Simulation summary

Calculations on Ca₂MnVO₆ in P4/mmm with PBE yield an a-axis length of 3.809 Å, a c lattice constant of 7.512 Å, a density ρ of 4.298 g/cm3 and a mean nearest-neighbour (NN) spacing of 2.033 Å.

Calculations on Tm2Pr3Fe2 in C2/c with PBE yield an a-axis length of 16.00 Å, a lattice constant b of 6.424 Å, a c lattice constant of 7.137 Å and a β (conventional cell) of 95.40 deg.

With r2SCAN, we obtain for HfMoCN in P3m1 (-1.2% biaxial strain in the (0001) plane) an a-axis length of 3.079 Å, a c lattice constant of 5.560 Å, a density ρ of 10.93 g/cm3, a mean nearest-neighbour (NN) spacing of 2.192 Å, a shortest N–X distance (X in the first shell) of 2.210 Å and a maximum distance from N to its first-shell neighbors of 2.327 Å.

Calculations on LiCdPtSn in F-43m with PBEsol yield an a-axis length of 6.508 Å, a density ρ of 10.44 g/cm3 and a mean nearest-neighbour (NN) spacing of 2.818 Å.